## Ba$_2$AuCuAl$_6$ (space group R$\bar{3}$m, no. 166)
OFR2 results
density of states within about 0.2 eV of the Fermi level: 0.341 states/eV per atom

## Sr$_2$ZnSi$_3$ (space group Cm, no. 8), lattice parameters set to Sr$_2$ZnAl$_3$ values
LDA results
remark: doubtful: a control may not isolate what it is meant to, or may not be quite as described
density of states within about 0.2 eV of the Fermi level: 0.455 states/eV per atom

## InAl$_4$N$_2$As$_3$ (space group R3m, no. 160)
PBEsol+D3(BJ) results
density of states within about 0.2 eV of the Fermi level: 0.090 states/eV per atom

## Ca$_2$AuCu (space group P4/mmm, no. 123)
PBEsol results
density of states within about 0.2 eV of the Fermi level: 0.680 states/eV per atom
mean Fermi velocity: 6.219 10⁵ m/s
shear modulus (Hill average): 22.74 GPa
Young's modulus (Hill average): 59.34 GPa
elastic constant C11: 83.02 GPa
elastic constant C12: 28.75 GPa

## MgHfZnGa (space group Pmmm, no. 47), lattice parameters set to MgTiZnGa values
r2SCAN results
density of states within about 0.2 eV of the Fermi level: 0.291 states/eV per atom
mean Fermi velocity: 6.747 10⁵ m/s

## LaPd4Au (space group Cmmm), on the lattice of LaPd4Cu
r²SCAN-L results
density of states within about 0.2 eV of the Fermi level: 0.503 states/eV per atom

## Zr$_2$TaC$_3$ (space group P$\bar{3}$m1, no. 164)
HSE06 results
density of states within about 0.2 eV of the Fermi level: 0.194 states/eV per atom

## Ba$_2$CeRuO$_6$ (space group Fm$\bar{3}$m, no. 225)
rev-vdW-DF2+SOC results
density of states within about 0.2 eV of the Fermi level: 0.408 states/eV per atom
largest spin moment on one atom: 1.345 μB
largest orbital moment on one atom, in size: 0.077 μB